Calculated properties

| Formula | Symmetry | Case | Theory | Remark | Result |
|---|---|---|---|---|---|
| C4H6As10 | P21/c | - | PET-OMat-S (machine-learned potential) | doubtful: it includes the strain energy of another functional's geometry | E_form 0.5 eV per atom |
| NaZnAsO4 | I-4 | - | PBEsol | doubtful | direction-averaged hole mass mh (harmonic mean) 3.057 mₑ |
| PbSnTe2 | P-1 | P-1 atomic arrangement | MS-B86bl | doubtful: it includes the strain energy of another functional's geometry | E_form -0.3 eV per atom |
| Cu2Al2SSe3 | P1 | - | HSE06 | - | calculated bandgap 2.5 eV |
| Co3Rh2PtNi2 | Cm | - | PBEsol | - | net magnetization 1.0 μB per atom |
| NaAuO2 | C2/m | - | MACE-MPA-0 (machine-learned potential) | - | E_form -0.9 eV per atom |
| HfTaSi3C5 | Cm | - | r2SCAN | - | E_form -0.1 eV per atom |
| NaCrHfTe4 | Cm | without spin polarization | PBEsol | - | cell volume per atom 26 A^3/atom |
| Ti2MoSeTe5 | Cm | - | HSE06 | - | calculated bandgap 0.0 eV |
| Na2AgAuSe2 | P-6m2 | - | MS0 | - | E_form -0.6 eV per atom |
| TlMgSbBr6 | P-31m | - | r2SCAN | doubtful | direction-averaged hole mass mh (harmonic mean) 1.679 mₑ |
| PbAg2C2O6 | P-3 | - | rev-vdW-DF2 | doubtful | direction-averaged hole mass mh (harmonic mean) 3.831 mₑ |